Crystal & Symmetry & Functional & ΔE$_f$ [eV per atom] \\
\hline
PrC12Br2 & C2/m & r²SCAN+rVV10 & -0.37 \\